crystal; case; functional; remark; result
the reaction Ir(CH2CHCH2)(CO)3* → Ir(CH2CHCH)(CO)3* + H* on Ir(211) precovered with 7.7 CO per nm²; 1.82 nm² cell; harmonic transition-state theory on rev-vdW-DF2; "this method missed its lab check on clean surfaces' barriers; only an estimate, as no saddle converged; may be too fast, as any rise to the separated fragments isn't counted"; log10 of the unblocked reaction probability per gas-surface encounter at 300 °C (no blocking by the layer) 0.0
clean m-HfO2(001); "C atom (bonded to 3 H and Si; one of 3 alike) of intact adsorbed SiHMe3, coverage 0.95 per nm²"; r2SCAN ΔSCF on r2SCAN+rVV10 geometries; "not checked against measurements; the surface is metastable, as it has a lower form; at best metastable, as a reacted form is lower"; "core-level C 1s binding-energy shift (relative to C bonded to 3 H and Si in gaseous SiHMe3) 0.00 eV; initial-state part of the C 1s shift (relative to C bonded to 3 H and Si in gaseous SiHMe3) 0.99 eV; final-state (screening) part of the C 1s shift (relative to C bonded to 3 H and Si in gaseous SiHMe3) -0.99 eV"
a-InGaZnO4 (cooling rate 3 K/ps); defect-free; LAK on r2SCAN geometries; "such values missed their lab check; a learned potential made the glass"; "highest average absolute ⁶⁷Zn quadrupole coupling constant C_Q of 8 quenched models 24.5 MHz; sample-to-sample 1σ of the mean ⁶⁷Zn quadrupolar coupling strength C_Q, 8 quenched samples 1.1 MHz; average magnitude of the ⁷¹Ga quadrupole coupling constant C_Q, mean of 8 quenched samples 15.9 MHz; gallium-71 mean absolute C_Q (min of 8 quenched samples) 14.6 MHz; mean size of the quadrupole coupling C_Q of ⁷¹Ga, highest of 8 quenched samples 17.6 MHz; 1σ sample-to-sample spread in the mean absolute ⁷¹Ga quadrupolar coupling constant C_Q across 8 quenched samples 0.9 MHz"
3C polytype of SiC (F-43m) in which zinc substitutes for 1.56% of the silicon atoms (7.6×10²⁰ dopants per cm³); periodic array of neutral dopants, at the undoped r2SCAN lattice, no spin-orbit coupling; LAK on r2SCAN geometries; "not checked against measurements; the valence band edge is ill-defined"; "theoretical VBM-referenced mean energy of the in-gap impurity band (IB) for majority spin 0.10 eV; theoretical offset from the valence band maximum to the bottom of the majority-spin in-gap dopant band 0.03 eV; theoretical E_top − E_VBM of the majority-spin in-gap impurity band 0.17 eV; filling fraction of the dopant-induced majority-spin band in the gap 100 %; degree of localisation on Zn of the majority-spin impurity band in the gap 10 %; contribution from the neighbours of Zn to the impurity band in the band gap (majority spin) 28 %"
H-terminated Ge(110) (one H per surface Ge atom); "etch step (*Ge)(*GeH)GeF2 + H2O(g) → (*GeH)GeF2(OH) + *GeH (H2O breaking the Ge-Ge back bond; once the site has reacted with 1 HF), 1.36 nm² cell"; r2SCAN+rVV10; "this method missed its lab check on barriers; a higher saddle may lie on the way; the saddle covers only part of the step"; "energy barrier from the adsorbed reactants to the transition state 1.02 eV; E(TS) − E(separated reactants) 0.73 eV; reverse activation energy 1.00 eV; overall activation energy (maximum energy increase from any state to any subsequent state) 1.02 eV"
missing O atom with added H near the Al2O3-on-As-terminated-In0.5Ga0.5As(001) interface; 1.0 Å into the amorphous Al2O3 from interface 1, the upper As-terminated (001) face of In0.5Ga0.5As against Al2O3; HSE; "one site in one model; includes a wider rearrangement of the stack; not checked against measurements"; ΔE_rxn for passivation at EF = (EC + EV)/2 of In0.5Ga0.5As (molecular H2 reservoir, negative = exothermic) 0.85 eV
SiO2 (amorphous, surface OH: 4.1 nm⁻²); "band of the Hf-Cl stretch of Cl bonded to Hf (mixed with the torsion of OH bonded to Si; 2 modes per cell) at the reacting site after the step O-H* + HfCl4 → O-HfCl3* + HCl, 1.5 nm² cell"; GGA-PBEsol; "not checked against measurements; one small patch, and a learned potential made the glass; the product may have lower forms; less sure, as it couples to atoms that were held; rough, from few k-points"; total in-plane IR intensity per cell (both components added) 110 km/mol
Al(N(CH3)2)2(EtCp) adsorbed on Al-terminated Ni2Al3(10-11); -; optB88-vdW//rev-vdW-DF2; "the same calculation in rev-vdW-DF2 missed its lab check on binding energies; an adsorbate's ring lies on the surface, and has nearly left its metal"; "adsorption Gibbs free energy ΔG_ads(T, p) at T = 200 °C and p = 10 Pa, harmonic approximation -1.71 eV; adsorption Gibbs free energy ΔG_ads(T, p) at T = 300 °C and p = 10 Pa, harmonic approximation -1.34 eV; adsorption Gibbs free energy ΔG_ads(T, p) at T = 400 °C and p = 10 Pa, harmonic approximation -0.97 eV"